DFT results

ordered AgIn0.5Ga0.5Te2 (I-42m, no. 121), valence-band holes | HSE06 + spin-orbit coupling | Seebeck coefficient at 900 K (doping 1e+18 per cm³) -30 μV/K | Seebeck coefficient at 900 K (doping 1e+19 per cm³) 365 μV/K | Seebeck coefficient at 900 K (doping 1e+20 per cm³) 222 μV/K | Seebeck coefficient at 900 K (doping 1e+21 per cm³) 96 μV/K
SrMg2Bi2 (P-3m1), holes | HSE06 + spin-orbit coupling | Seebeck coefficient at 900 K (doping 1e+18 per cm³) 73 μV/K | Seebeck coefficient at 900 K (doping 1e+19 per cm³) 317 μV/K | Seebeck coefficient at 900 K (doping 1e+20 per cm³) 158 μV/K
Na3MoO3F3 (R3), electrons | r2SCAN + spin-orbit coupling | Seebeck coefficient at 900 K (doping 1e+18 per cm³) -772 μV/K | Seebeck coefficient at 900 K (doping 1e+19 per cm³) -574 μV/K | Seebeck coefficient at 900 K (doping 1e+20 per cm³) -376 μV/K | Seebeck coefficient at 900 K (doping 1e+21 per cm³) -180 μV/K
La2SiO4Se (Pbcm, no. 57), valence-band holes | r2SCAN + spin-orbit coupling | Seebeck coefficient at 900 K (doping 1e+18 per cm³) 738 μV/K | Seebeck coefficient at 900 K (doping 1e+19 per cm³) 539 μV/K | Seebeck coefficient at 900 K (doping 1e+20 per cm³) 341 μV/K | Seebeck coefficient at 900 K (doping 1e+21 per cm³) 138 μV/K
Sr2ScAlS5 (Cmc21, no. 36), electron carriers | HSE06 + spin-orbit coupling | Seebeck coefficient at 900 K (doping 1e+18 per cm³) -595 μV/K | Seebeck coefficient at 900 K (doping 1e+19 per cm³) -398 μV/K | Seebeck coefficient at 900 K (doping 1e+20 per cm³) -206 μV/K | Seebeck coefficient at 900 K (doping 1e+21 per cm³) -47 μV/K
PbSn3Te4 (Pm-3m, no. 221), valence-band holes | r2SCAN + spin-orbit coupling (remark: The undoped crystal's own electrons and holes change the coefficient by 10 μV/K or more up to 10¹⁹ per cm³ at 300 K, up to 10¹⁹ at 600 K and up to 10²⁰ at 900 K, and the second set's often at heavier doping and lower temperature too. Those values hang on the overlap, and on giving electrons and holes the same relaxation time. r2SCAN can close a real gap. HSE06 gives these bands no gap) | Seebeck coefficient at 900 K (doping 1e+18 per cm³) 99 μV/K | Seebeck coefficient at 900 K (doping 1e+19 per cm³) 120 μV/K | Seebeck coefficient at 900 K (doping 1e+20 per cm³) 195 μV/K | Seebeck coefficient at 900 K (doping 1e+21 per cm³) 92 μV/K
ordered Ba2AuAs0.5P0.5 (P2/m, no. 10), valence-band holes | HSE06 + spin-orbit coupling | Seebeck coefficient at 900 K (doping 1e+18 per cm³) -474 μV/K | Seebeck coefficient at 900 K (doping 1e+19 per cm³) 406 μV/K | Seebeck coefficient at 900 K (doping 1e+20 per cm³) 449 μV/K | Seebeck coefficient at 900 K (doping 1e+21 per cm³) 260 μV/K
distorted-rutile NbO2 (I41/a, no. 88), valence-band holes | r2SCAN + spin-orbit coupling (remark: The undoped crystal's own electrons and holes change the coefficient by 10 μV/K or more up to 10¹⁹ per cm³ at 600 K and up to 10²⁰ at 900 K, and the second set's often at heavier doping and lower temperature too. Those values, of which some even have their sign reversed, hang on the gap, and on giving electrons and holes the same relaxation time. r2SCAN usually makes a gap too narrow. HSE06 gives these bands a gap of 1.49 eV; The holes are so heavy that they may hop rather than move in bands, which the calculation assumes) | Seebeck coefficient at 900 K (doping 1e+18 per cm³) -205 μV/K | Seebeck coefficient at 900 K (doping 1e+19 per cm³) -132 μV/K | Seebeck coefficient at 900 K (doping 1e+20 per cm³) 327 μV/K | Seebeck coefficient at 900 K (doping 1e+21 per cm³) 274 μV/K